formula & symmetry & functional & average volume per atom [Å^3/atom] \\
\hline
SnAt$_2$ & C2/m & rVV10 & 43.8 \\